First-principles data

crystal & space group & system & method & minimum He-Ni distance [angstrom] & minimum He-Al distance [angstrom] & distance between the He atom and the closest Ni site of the perfect lattice [angstrom] & jump length λ of the helium atom [angstrom] \\
\hline
NiAl & Pm-3m & He migration by the interstitial mechanism, at the highest saddle for diffusion in three dimensions, He next to 2 Ni and 3 Al & r²SCAN & 1.70 & 1.90 & 1.30 & 1.20 \\